Computed values

[MACE-MPA-0 (machine-learned potential)] tetragonal SrMg₂P₂ (I4/mmm) (remark: without LO-TO splitting): top zone-centre optical mode = 316 cm⁻¹